Crystal; Space group; Case; Theory; Remark; Result
dissociation of cyclo[C(CH₃)(SiI)CHCHCHCH]* into cyclo[C(CH₃)(Si)CHCHCHCH]* and I* on the Si-terminated PtSi(011) surface (axes b < a < c); -; -; rev-vdW-DF2; not checked against measurements; reaction energy (each species adsorbed separately) -0.35 eV
gaseous GeCl3(NHtBu)⁺; -; doublet, cation of: (tert-butylamino)trichlorogermane; ωB97X-D3(BJ); the ion is at best metastable; "Ge-Cl distance (center to ligand) 2.086 Å; Ge-N distance 1.933 Å; smallest Cl-Ge-Cl angle 113 degrees; largest Cl-Ge-Cl angle 114 degrees; smallest Cl-Ge-N angle 101 degrees; largest Cl-Ge-N angle 106 degrees"
gas-phase reaction [Lu(OMe)3]2 → 2 Lu(OMe)3; -; -; ωB97M(2)//PBE0-D3(BJ); not checked against measurements; dissociation enthalpy at 298 K 287.2 kJ/mol
the aqueous cleavage of the Si-O bond of Si(OSiH3)(OH)2-OSiH3 (a cluster model of SiO2) by HF; -; 1 further explicit water, etchant at 1 mol/L, associative path; DLPNO-CCSD(T)/CBS//B3LYP-D4 plus ωB97M-V/SMD solvation; "this method missed its lab check; in ωB97M-V/SMD it lies below a neighboring minimum, so is no barrier from that side"; Gibbs energy of the third transition state relative to the separated reactants (Si-O breaks, 25 °C) 41.1 kJ/mol
In-Ga-O in the amorphous phase (In:Ga at. ratio 1:1); -; "O atom (bonded to 1 In and 2 Ga; 3.72 Å from the defect) at interstitial H (charge -1; as H on metal; nearest metals Ga at 1.7 Å, In at 2.0 Å, Ga at 3.3 Å, In at 3.3 Å and In at 3.4 Å)"; DFT-r2SCAN; "not checked against measurements; a learned potential made the glass; usually not the lowest form at this charge; without the cell's charged background, about 0.2 eV higher per unit of positive charge; with the core hole its sign may differ"; "initial-state O 1s binding-energy shift (relative to its element's mean in the defect-free film) 0.00 eV; initial-state O 1s binding-energy shift (relative to the same atom without the defect) -0.06 eV"
Ru; P63/mmc; free-standing 0.47 nm thick (10-10) film, 4 atomic layers, both faces Ru-terminated and cut 0.78 Å above the next layer, 300 K, current along [1-210]; PBEsol on rescaled r²SCAN geometries; not checked against measurements; "ballistic conductance per width (Fermi level shifted by -0.2 eV) 9.79 G₀/nm; ballistic conductance per width (Fermi level shifted by -0.1 eV) 9.27 G₀/nm; ballistic conductance per width (Fermi level shifted by +0.1 eV) 9.07 G₀/nm; ballistic conductance per width (Fermi level shifted by +0.2 eV) 7.79 G₀/nm"
gas-phase reaction Sc(Me-amd)Cp2 → Sc(Me-amd)Cp + Cp; -; Me-amd: N,N'-dimethylacetamidinate; CCSD(T)//PBE0-D3(BJ); not checked against measurements; reaction enthalpy at 298 K 416.8 kJ/mol
gas-phase ligand-exchange reaction Ta(CH₃)₃Cl₂ + BH₃ → TaH(CH₃)₂Cl₂ + BH₂CH₃; -; -; r²SCAN-D4//ωB97X-D3(BJ); not checked against measurements; reaction enthalpy at 298 K -20.9 kJ/mol
TiAl3-type Ga₃Hf; -; -; PBEsol + Boltzmann transport; the same calculation in r2SCAN missed its lab check; "phonon-limited resistivity at 295 K (along a) 10.8 μΩ cm; phonon-limited resistivity at 295 K (along c) 11.9 μΩ cm; phonon-limited resistivity at 295 K (averaged over directions) 11.2 μΩ cm"
monoclinic hafnium(IV) oxide; -; Sr_Hf center, net spin 0 μB at charge 0 and 1 μB at charge -1, in a metastable form at charge 0; HISS; "one charge is never the lowest (negative U); this method missed its lab check"; "transition level above valence band (0/-1) 1.74 eV; transition level below conduction band (0/-1) 4.84 eV"
layer of atomic F on the Pt(111) surface; -; 10.6 F atoms/nm²; rev-vdW-DF2; this method missed its lab check on pure metals; mean adsorption energy per F atom (F taken from gaseous HF minus ½ H2, negative if exothermic) 0.84 eV
isolated neutral Ar–K atom pair; -; lowest electronic state found, positive if the K end is positive; scalar-relativistic r²SCAN; -; "dipole moment (0.15 Å apart) -0.21 D; dipole moment (0.2 Å apart) -0.58 D; dipole moment (0.25 Å apart) 0.32 D; dipole moment (0.3 Å apart) 0.13 D; dipole moment (0.35 Å apart) -0.48 D; dipole moment (0.4 Å apart) 2.06 D"
low-density amorphous InGaZnO₄ (4.75 g/cm³); -; O atom (bonded to 2 In and 2 Zn at 2.00 to 2.25 Å), defect-free, quenched sample 5; HSE06 on r²SCAN geometries; "such values missed their lab check; a learned potential made the glass"; quadrupole coupling C_Q of ¹⁷O -2.01 MHz
Si/Ti co-substituted ZrO₂ (monoclinic, P21/c) with cation fractions of 6.25% and 6.25%, respectively; -; stress-free, one quasi-random Zr28Si2Ti2O64 cell; DFT-PBEsol; the monoclinic phase is strongly distorted; "mean static permittivity (at fixed strain) 21.4; lowest principal static permittivity (at fixed strain) 18.0; middle principal static permittivity (at fixed strain) 21.9; highest principal static permittivity (at fixed strain) 24.1"
a 6-atom W cluster on Ti(0001); -; unreacted with the surface; r²SCAN+rVV10; "this method missed its lab check; rests on an intact structure that is metastable against reacting with the surface; the slab's magnetism may be an artefact"; energy of the heaped or upright form less the flat-lying form 0.37 eV
the aqueous cleavage of the Si-O bond of Si(OSiH3)2(OH)-OSiH3 (a cluster model of SiO2) by H2F3⁻; -; 3 further explicit waters, etchant at 1 mol/L, associative path; PBE0-D3(BJ)/SMD//B3LYP-D4; this method missed its lab check; "Gibbs energy of the reactant complex relative to the separated reactants (25 °C) 20.1 kJ/mol; Gibbs energy of the first transition state relative to the separated reactants (Si-F forms and 2 H transfers, 25 °C) 56.2 kJ/mol; Gibbs energy of the first intermediate relative to the separated reactants (adduct, 25 °C) 41.4 kJ/mol; Gibbs energy of the second transition state relative to the separated reactants (H transfer, 25 °C) 45.1 kJ/mol; Gibbs energy of the second intermediate relative to the separated reactants (adduct, 25 °C) 42.6 kJ/mol; Gibbs energy of the third transition state relative to the separated reactants (Si-O breaks, 25 °C) 47.5 kJ/mol"
splitting of Al(C₂H₅)₃F* into Al(C₂H₅)₂F* and C₂H₅* on the Al₃Ta(110) surface with aluminum as the outermost layer; -; -; r²SCAN+rVV10//rev-vdW-DF2; this method puts whole depositions too far uphill; reaction energy (each species adsorbed separately) -0.53 eV
amorphous SiO₂ after drying, with 1.4 free OH/nm² and exposed, strained Si centers; -; "C atom (in C9H24N3Zr; bonded to 2 H, N and C; C-N 1.47 Å, C-C 1.53 Å) of reacted Zr(NEtMe)4 (split into C9H24N3Zr (on O and Si) and C3H8N (on Si)), coverage 0.69 per nm²"; HSE06 ΔSCF on r²SCAN+rVV10 geometries; "not checked against measurements; one small patch, and a learned potential made the glass; the surface is metastable, as it has a lower form; other products may be lower"; core-level C 1s binding-energy shift (relative to C bonded to 2 H, N and C in gaseous Zr(NEtMe)4) -0.43 eV
gas-phase reaction TiF₄ + CH₃OH → Ti(CH₃O)F₃ + HF; -; -; ωB97M-V//ωB97X-D3(BJ); "this method missed its lab check on activation energies; the saddle lies below the separated products"; activation enthalpy at 298 K (from separated reactants, singlet path) 17.5 kJ/mol
a-SiCN:H (39 at.% H, Si₃₆N₂₂C₂₈H₅₄); -; reaction Si-H + H2 → Si-H + H2 of one molecule with one Si-H bond, at one 1.48 Å bond picked for a low transition state, with the attacked Si bonded to 1 H and 3 C, and the leaving H to 1 Si, before the molecule comes; r²SCAN+rVV10; the glass is a bond-switching model; "Bader charge of the attacked Si 2.70 e; Bader charge of the leaving H -0.68 e"
Ga-Zn-O in the amorphous phase (Ga:Zn at. ratio 2:1); -; "O atom (bonded to 3 Ga; 2.90 Å from the defect) at interstitial H (charge -1; as H on metal; nearest metals Ga at 1.6 Å, Ga at 1.9 Å, Ga at 2.6 Å, Zn at 2.7 Å and Zn at 3.2 Å)"; HSE06 on r²SCAN geometries; "such values missed their lab check; a learned potential made the glass; usually not the lowest form at this charge"; quadrupole coupling C_Q of ¹⁷O 3.77 MHz
Σ7 (111) twist grain boundary in fcc Rh; -; -; r²SCAN + Landauer transport; this method missed its lab check; "specific resistance 0.261 fΩ m²; mean electron reflection probability 36.6 %; Landauer conductance per area 1.402 ×10¹⁵ S/m²"
ordered Ga₀.₁₂₅Al₀.₈₇₅N; #8; Na_Al center, an ordered alloy, on the 2a site with 4 N neighbours at a mean 1.90 Å; DD-RSH-CAM; a lower state may be missing; emission width at 300 K (electron capture at charge -1) 0.58 eV
clean Ru(0001) vs. amorphous TiO₂ with 4.1 OH/nm²; -; initial uptake of (benzene)(1,3-cyclohexadiene)ruthenium with no inhibitor, precursor at 10 Pa; transition-state theory on rev-vdW-DF2//r²SCAN+rVV10 (no better than guessing on published processes); "this method missed its lab check on sticking probabilities; first steps on ideal surfaces, not a film's selectivity; one patch of a glass that a learned potential made; the limits are for a further step that takes 1 s or no time; this approach missed its lab check on selectivity; uptake on Ru(0001) may be too high; uptake on TiO2 may be too low"; "lower limit of log10 of the uptake rate on Ru(0001) over that on TiO2 (150 °C) 0.6; lower limit of log10 of the uptake rate on Ru(0001) over that on TiO2 (250 °C) 1.6; lower limit of log10 of the uptake rate on Ru(0001) over that on TiO2 (350 °C) 2.3; upper limit of log10 of the uptake rate on Ru(0001) over that on TiO2 (150 °C) 6.3; upper limit of log10 of the uptake rate on Ru(0001) over that on TiO2 (250 °C) 8.8; upper limit of log10 of the uptake rate on Ru(0001) over that on TiO2 (350 °C) 10.6"